[r2SCAN+rVV10] CsCl-type KCl: lattice thermal conductivity in its worst direction at 300 K by the Boltzmann equation in r2SCAN = 2.59 W/(m K), mean width of the phonons, as a share of their frequency, at 300 K by the Boltzmann equation in r2SCAN = 5.5 %, ratio of the best direction's lattice thermal conductivity to the worst's at 300 K by the Boltzmann equation in r2SCAN = 1.00, free path beyond which half of the heat is carried at 300 K by the Boltzmann equation in r2SCAN = 4.8 nm, mean lattice thermal conductivity with one isotope of each element at 300 K by the Boltzmann equation in r2SCAN = 2.62 W/(m K), lattice thermal conductivity in its best direction at 300 K by the Boltzmann equation in r2SCAN = 2.59 W/(m K)
[r2SCAN+rVV10] CaMg2Sb2 (space group P-3m1): lattice thermal conductivity in its worst direction at 300 K by the Boltzmann equation in r2SCAN = 5.51 W/(m K), mean width of the phonons, as a share of their frequency, at 300 K by the Boltzmann equation in r2SCAN = 1.3 %, ratio of the best direction's lattice thermal conductivity to the worst's at 300 K by the Boltzmann equation in r2SCAN = 1.10, free path beyond which half of the heat is carried at 300 K by the Boltzmann equation in r2SCAN = 50.3 nm, mean lattice thermal conductivity with one isotope of each element at 300 K by the Boltzmann equation in r2SCAN = 5.96 W/(m K), lattice thermal conductivity in its best direction at 300 K by the Boltzmann equation in r2SCAN = 6.08 W/(m K)
[r2SCAN+rVV10] RbPt2Se3 (space group #166): lattice thermal conductivity in its worst direction at 300 K by the Boltzmann equation in r2SCAN = 0.71 W/(m K), share of the lattice thermal conductivity that is tunnelling between modes in r2SCAN with dispersion forces at 300 K = 4 %, mean width of the phonons, as a share of their frequency, in r2SCAN with dispersion forces at 300 K = 0.9 %, ratio of the best direction's lattice thermal conductivity to the worst's at 300 K by the Boltzmann equation in r2SCAN = 5.27, free path beyond which half of the heat is carried at 300 K by the Boltzmann equation in r2SCAN = 37.1 nm, mean lattice thermal conductivity with one isotope of each element at 300 K by the Boltzmann equation in r2SCAN = 2.80 W/(m K)
[r2SCAN+rVV10] V2O5 (space group C2/m), temperature: 300: lattice thermal conductivity in its worst direction at 300 K by the Boltzmann equation in r2SCAN = 0.86 W/(m K), ratio of the lattice thermal conductivity in r2SCAN with dispersion forces at 300 K in the best direction to that in the worst = 8.3, mean lattice thermal conductivity with one isotope of each element at 300 K by the Boltzmann equation in r2SCAN = 4.39 W/(m K), share of the heat-carrying phonons' scattering that is by four-phonon collisions at 300 K by the Boltzmann equation in r2SCAN = 19 %, free path beyond which half of the heat is carried at 300 K by the Boltzmann equation in r2SCAN = 13.9 nm
[r2SCAN+rVV10] BaCeAs2 (space group #194): lattice thermal conductivity in its worst direction at 300 K by the Boltzmann equation in r2SCAN = 6.29 W/(m K), share of the lattice thermal conductivity that is tunnelling between modes at 300 K by the Boltzmann equation in r2SCAN = 2 %, mean width of the phonons, as a share of their frequency, at 300 K by the Boltzmann equation in r2SCAN = 0.6 %, ratio of the best direction's lattice thermal conductivity to the worst's at 300 K by the Boltzmann equation in r2SCAN = 1.18, free path beyond which half of the heat is carried at 300 K by the Boltzmann equation in r2SCAN = 28.8 nm, mean lattice thermal conductivity with one isotope of each element at 300 K by the Boltzmann equation in r2SCAN = 7.11 W/(m K)
[r2SCAN+rVV10] SrCd2As2 (space group #164): lattice thermal conductivity in its worst direction at 300 K by the Boltzmann equation in r2SCAN = 2.71 W/(m K), share of the lattice thermal conductivity that is tunnelling between modes at 300 K by the Boltzmann equation in r2SCAN = 3 %, mean width of the phonons, as a share of their frequency, at 300 K by the Boltzmann equation in r2SCAN = 2.9 %, ratio of the best direction's lattice thermal conductivity to the worst's at 300 K by the Boltzmann equation in r2SCAN = 1.29, free path beyond which half of the heat is carried at 300 K by the Boltzmann equation in r2SCAN = 48.7 nm, mean lattice thermal conductivity with one isotope of each element at 300 K by the Boltzmann equation in r2SCAN = 3.27 W/(m K)